First-principles data

Calculations on VNi3 (P63/mmc, hexagonal) with vdW-DF-cx (remark: doubtful: it includes the strain energy of another functional's geometry) yield a formation enthalpy of -0.27 eV/atom.
With SevenNet-l3i5 (machine-learned potential), we obtain for TaW5Mo6 (Immm, orthorhombic) a formation enthalpy of -0.10 eV/atom.
Calculations on Zr5C2N3 (I4/mmm, tetragonal) with LDA (remark: doubtful: it includes the strain energy of another functional's geometry) yield a formation enthalpy of -1.74 eV/atom.
With OFR2, we obtain for Mg4NiCu2 (R-3m, rhombohedral) (remark: doubtful: it includes the strain energy of another functional's geometry) a formation enthalpy of -0.04 eV/atom.
Calculations on VHf2Se6 (P-31m, trigonal) with r2SCAN+rVV10 yield a formation enthalpy of -1.27 eV/atom.
With r2SCAN, we obtain for Ba4Mg4Bi2SbAsH4 (Pm, monoclinic) a formation enthalpy of -0.85 eV/atom.
Calculations on BaNi3Zn2 (P6/mmm, hexagonal) with LDA (remark: doubtful: it includes the strain energy of another functional's geometry) yield a formation enthalpy of -0.11 eV/atom.
With r2SCAN, we obtain for D1a WNi4 a formation enthalpy of -0.06 eV/atom.
With SevenNet-l3i5 (machine-learned potential), we obtain for BaMgAu2Zn (C2, monoclinic) a formation enthalpy of -0.58 eV/atom.
With r2SCAN, we obtain for Mg2OsRuO8 (P2, monoclinic) (remark: doubtful) a formation enthalpy of -1.70 eV/atom.
Calculations on Sr6SiSn2 (P-62m, hexagonal) with HSE06 (remark: doubtful: it includes the strain energy of another functional's geometry) yield a formation enthalpy of -0.55 eV/atom.
Calculations on Sc3AgIn2 (P4/mmm, tetragonal) with HSE06 (remark: doubtful: it includes the strain energy of another functional's geometry) yield a formation enthalpy of -0.44 eV/atom.